DFT results

When mode I cleavage on (0001) in molybdenum telluride MoTe$_2$ (space group P6$_3$/mmc) (2H phase) is calculated with r²SCAN+rVV10 (remark: this method missed its lab check; leaves out plastic flow and lattice trapping), the Griffith fracture toughness K_Ic (min. over crack front orientations) is 0.131 MPa m^0.5 and the highest mode-I Griffith critical stress intensity K$_G$ among all crack-front directions is 0.132 MPa m^0.5.
When mode I cleavage on (101) in tin oxide SnO$_2$ (space group P4$_2$/mnm) (rutile-type) is calculated with r2SCAN meta-GGA (remark: this method missed its lab check; leaves out plastic flow and lattice trapping), the Griffith fracture toughness K_Ic (min. over crack front orientations) is 0.99 MPa m^0.5 and the highest mode-I Griffith critical stress intensity K$_G$ among all crack-front directions is 1.02 MPa m^0.5.
We ran r2SCAN meta-GGA on mode I cleavage on (110) in aluminum antimonide AlSb (space group F$\bar{4}$3m) (remark: this method missed its lab check; leaves out plastic flow and lattice trapping) and found that its Griffith fracture toughness K_Ic (min. over crack front orientations) is 0.327 MPa m^0.5 and its highest mode-I Griffith critical stress intensity K$_G$ among all crack-front directions is 0.35 MPa m^0.5.